DFT results

## S in P3121
PBE+D3(BJ) results
D_calc: 2.268 g cm⁻³
mean NN distance: 2.087 Å
cell length c: 4.431 Å
average of the 2 shortest interatomic distances from the S site: 2.087 Å
lab value: S (orthorhombic, Fddd): density 2.1 g/cm³

## Ag2VNbO6 in Fm-3m, No. 225
GGA-PBEsol results
D_calc: 6.666 g cm⁻³
mean NN distance: 2.049 Å
lattice constant a: 7.685 Å
average of the 12 shortest interatomic distances from the Ag site: 2.718 Å

## YLuIn2O6 in I-42m, No. 121
GGA-PBE results
D_calc: 7.272 g cm⁻³
mean NN distance: 2.154 Å
lattice constant a: 5.792 Å
cell length c: 8.026 Å
average of the 6 shortest interatomic distances from the In site: 2.130 Å

## Ag2TaNbO6 in Cm, No. 8
GGA-PBE results
D_calc: 7.583 g cm⁻³
mean NN distance: 2.079 Å
lattice constant a: 5.675 Å
unit-cell parameter b: 5.666 Å
cell length c: 7.975 Å
lattice angle β of the conventional cell: 90.08 °

## NbGe in F-43m
r²SCAN results
D_calc: 5.561 g cm⁻³
mean NN distance: 2.523 Å
lattice constant a: 5.826 Å
average of the 4 shortest interatomic distances from the Nb site: 2.523 Å

## CdS in P63mc, No. 186
GGA-PBE results
D_calc: 4.596 g cm⁻³
mean NN distance: 2.568 Å
lattice constant a: 4.196 Å
cell length c: 27.39 Å
average of the 4 shortest interatomic distances from the Cd site: 2.569 Å
lab value: CdS (greenockite, hexagonal, P63mc): density 4.82 g/cm³

## AlB3N2Sb2 in Pmm2
rev-vdW-DF2 results
D_calc: 4.567 g cm⁻³
mean NN distance: 1.698 Å
lattice constant a: 3.412 Å
unit-cell parameter b: 6.008 Å
cell length c: 5.869 Å
mean first-shell distance ⟨R⟩ for the Sb site: 2.212 Å

## AuScO2 in R-3m, No. 166
GGA-PBE results
remark: doubtful
D_calc: 8.019 g cm⁻³